DFT results

According to DFT (r2SCAN), Cu7MgO14Rh6 (space group P-1, triclinic) has a shear elastic modulus of 39 GPa and a modulus of elasticity of 109 GPa. At the r²SCAN+U level, Cu4Fe7In12O33Ti (space group P-6, hexagonal) shows a shear elastic modulus of 55 GPa and a modulus of elasticity of 151 GPa. At the DFT (r2SCAN) level, AlB4C4Li (space group P21/c, monoclinic) shows a shear elastic modulus of 131 GPa and a modulus of elasticity of 307 GPa. According to DFT (r2SCAN), CoSiO4 (space group I-4) has a shear elastic modulus of 15 GPa and a modulus of elasticity of 33 GPa. At the DFT (r2SCAN) level, N6ScTi5 (space group C2/m, monoclinic) shows a shear elastic modulus of 196 GPa and a modulus of elasticity of 476 GPa. At the DFT (r2SCAN) level, NiO2Rb (space group I-42d, tetragonal) shows a shear elastic modulus of 26 GPa and a modulus of elasticity of 68 GPa. At the DFT (r2SCAN) level, Co4Ge2MnTi (space group I41/amd, tetragonal) shows a shear elastic modulus of 106 GPa and a modulus of elasticity of 272 GPa. According to DFT (r2SCAN), Ca2In5Bi (space group Pbam) has a shear elastic modulus of 16 GPa and a modulus of elasticity of 42 GPa. At the DFT (r2SCAN) level, C42LiS8TlV4 (space group P1, triclinic) shows a shear elastic modulus of 65 GPa and a modulus of elasticity of 156 GPa. According to r²SCAN+rVV10, I2O6Se (space group C2/c, monoclinic) has a shear elastic modulus of 17 GPa and a modulus of elasticity of 43 GPa. At the r²SCAN+rVV10 level, S7Te (space group P21/c, monoclinic) shows a shear elastic modulus of 5 GPa and a modulus of elasticity of 14 GPa. At the DFT (r2SCAN) level, Cu2Co3O5 (space group P3m1) shows a shear elastic modulus of 68 GPa and a modulus of elasticity of 181 GPa. According to r²SCAN+U, Cu2O10Sr3Tc3 (space group P1, triclinic) has a shear elastic modulus of 71 GPa and a modulus of elasticity of 187 GPa. At the DFT (r2SCAN) level, iron diselenide (space group I-42d, tetragonal) shows a shear elastic modulus of 5 GPa and a modulus of elasticity of 13 GPa. At the r²SCAN+U level, trititanium pentoxide (space group Cmc21, orthorhombic) shows a shear elastic modulus of 68 GPa and a modulus of elasticity of 182 GPa. According to DFT (r2SCAN), MnO2 (space group I4/m) has a shear elastic modulus of 53 GPa and a modulus of elasticity of 141 GPa. At the DFT (r2SCAN) level, CaO9Ti4 (space group P4/n, tetragonal) shows a shear elastic modulus of 45 GPa and a modulus of elasticity of 100 GPa. At the DFT (r2SCAN) level, Zr4Mn6InGa (space group P-3m1) shows a shear elastic modulus of 64 GPa and a modulus of elasticity of 154 GPa. According to r²SCAN+U, Ag4Cu3F10 (space group Immm) has a shear elastic modulus of 10 GPa and a modulus of elasticity of 29 GPa. At the DFT (r2SCAN) level, CuO5TaTi (space group P21, monoclinic) shows a shear elastic modulus of 37 GPa and a modulus of elasticity of 96 GPa. According to r²SCAN+U, CuMg2NiO4 (space group Imma, orthorhombic) has a shear elastic modulus of 101 GPa and a modulus of elasticity of 252 GPa. According to DFT (r2SCAN), Al2FeHf6 (space group P-62m, hexagonal) has a shear elastic modulus of 65 GPa and a modulus of elasticity of 164 GPa. According to r²SCAN+U, CrO4Ru (space group I41md, tetragonal) has a shear elastic modulus of 90 GPa and a modulus of elasticity of 238 GPa. According to DFT (r2SCAN), AlBe2NO2 (space group R3m, rhombohedral) has a shear elastic modulus of 189 GPa and a modulus of elasticity of 448 GPa. According to DFT (r2SCAN), Al3Ca2Mn (space group P63/mmc, hexagonal) has a shear elastic modulus of 50 GPa and a modulus of elasticity of 116 GPa. At the DFT (r2SCAN) level, CdF6Hg2 (space group Cmce, orthorhombic) shows a shear elastic modulus of 21 GPa and a modulus of elasticity of 57 GPa. According to r²SCAN+rVV10, Sb2SnTe4 (space group R-3m, rhombohedral) has a shear elastic modulus of 23 GPa and a modulus of elasticity of 55 GPa. According to DFT-PBEsol, Co2Te3 (space group R-3) has a shear elastic modulus of 46 GPa and a modulus of elasticity of 118 GPa. At the DFT (r2SCAN) level, Al2Ge2O7 (space group P2/m, monoclinic) shows a shear elastic modulus of 117 GPa and a modulus of elasticity of 298 GPa. According to DFT (r2SCAN), ScZrMnB6 (space group Pbam) has a shear elastic modulus of 222 GPa and a modulus of elasticity of 508 GPa. According to r²SCAN+U, F7SeV3 (space group C2/c, monoclinic) has a shear elastic modulus of 29 GPa and a modulus of elasticity of 75 GPa. At the DFT (r2SCAN) level, O8Os3Ta (space group Immm, orthorhombic) shows a shear elastic modulus of 100.7 GPa and a modulus of elasticity of 271 GPa.